Computed values

Pb2CGe [R3m]; PBEsol; unit-cell edge length a: 3.292 angstrom; unit cell dimension c: 27.10 angstrom; density: 9.776 g/cm³; average nearest-neighbor distance: 2.317 angstrom; shortest nearest-neighbor distance: 1.978 angstrom
manganese phosphide, (100)-cut slab, roughly 10 Å in thickness, outermost P sites occupied by B; PBEsol; WF: 5.0 eV